{"formula": "amorphous gallium zinc oxide with an atomic Ga:Zn ratio of 5:1", "case": "Ga atom (bonded to 5 O; 3.84 Å from the defect) at an O vacancy holding one H (charge +1; as H on metal; the missing O was bonded to 3 Ga; nearest metals Ga at 1.7 Å, Ga at 1.8 Å, Ga at 2.6 Å, Ga at 3.3 Å and Ga at 3.4 Å)", "xc": "LAK on r2SCAN geometries", "remark": "such values missed their lab check; a learned potential made the glass; includes a lasting rearrangement of the glass", "⁷¹Ga NMR quadrupolar coupling parameter C_Q [MHz]": 6.4}
{"formula": "Ru₂Al₃", "sg": "I4/mmm", "case": "Os₂Al₃-type crystal, [110] tensile test, cell otherwise free to relax", "xc": "DFT (PBEsol)", "remark": "not checked against measurements; in r2SCAN an instability sets in before the peak", "critical engineering strain ε_c at peak tensile stress [%]": 27.5}
{"formula": "α-cristobalite SiO₂(101) with a single-silanol density of 4.9 nm⁻²", "case": "reaction O-Sn(NMe2)3* + H2S → O-Sn(NMe2)2(SH)* + HNMe2 (co-reactant's ligand exchange; following O-H* + Sn(NMe2)4 → O-Sn(NMe2)3* + HNMe2; the grafted Sn is bonded to one O of the surface), A_cell = 1.63 nm²", "xc": "r2SCAN+rVV10", "theoretical band gap of the thin slab before the reaction step (surface states included) [eV]": 3.48, "theoretical thin-slab band gap including surface states after the reaction and removal of any gaseous product [eV]": 3.68}
{"formula": "hydroxylated wurtzite ZnO(10-10) bearing terminal OH, bridging OH and H₂O at 3.0, 3.0 and 3.0 per nm² respectively", "case": "surface O atom (bonded to H and 3 Zn; donating an H bond to O; 1.6 Å below the adsorbate-free surface's top heavy atom) beside reacted EtSH (split into C2H5S (on Zn) and H2O (with OH from the slab, with no bond to the surface)), surface coverage 0.75 nm⁻²", "xc": "PBEsol ΔSCF on r2SCAN+rVV10 geometries", "remark": "its lab check passed, but had no case like this; other products may be lower", "E_B(O 1s) (adsorbate-free surface E_vac = 0, calibrated to one experimental line) [eV]": 536.49, "E_B(O 1s) − E_B(substrate O 1s) [eV]": 1.44}
{"formula": "gas-phase reaction CpMo(CO)2(CH2CHCH2) + TiCl₄ → CpMo(CO)2Cl + Ti(CH₂CHCH₂)Cl₃", "xc": "transition-state theory with Eckart tunneling on r2SCAN-D4//ωB97X-D3(BJ)", "remark": "not checked against measurements", "decadic logarithm of the reaction rate constant in cm³ per molecule per second at 100 °C in the high-pressure limit": -37.5, "decadic logarithm of the reaction rate constant in cm³ per molecule per second at 200 °C in the high-pressure limit": -32.7, "decadic logarithm of the reaction rate constant in cm³ per molecule per second at 300 °C in the high-pressure limit": -29.6, "decadic logarithm of the reaction rate constant in cm³ per molecule per second at 400 °C in the high-pressure limit": -27.4}
{"formula": "Si dangling bond with two Si and one O back bonds near the Si(001)/HfSiO₄ interface", "case": "0.6 Å into the Si from interface 2, the lower (001) face of Si against HfSiO4, total charge 0, reaction: Si-H + HF → Si-F + H2", "xc": "HISS", "remark": "one path at one site in one model; an end point may not be fully relaxed; the path dips below its start; not checked against measurements", "energy difference between final and initial states, E_f − E_i [eV]": -0.77}
{"formula": "1L-PbTe in the SnS-type phase", "case": "polar initial guess, then relaxed", "xc": "r2SCAN+rVV10", "remark": "not checked against measurements; it has no polar well", "in-plane lattice constant along armchair [angstrom]": 4.607, "lattice constant along the zigzag direction [angstrom]": 4.607, "vertical centre-to-centre distance between the highest and lowest atoms [angstrom]": 3.28, "cation off-centering along the armchair direction [angstrom]": 0.002}
{"formula": "gallium(III) nitride", "case": "Pb at the Ga position, charge 0, spin 1/2, about C3v symmetry, nucleus: Ga with 4 N at 1.92 to 1.96 Å, 3.96 Å from the atom with the most spin, mean of 6 alike", "xc": "r2SCAN on HSE06 geometries", "local spin population from Voronoi analysis [electrons]": 0.000}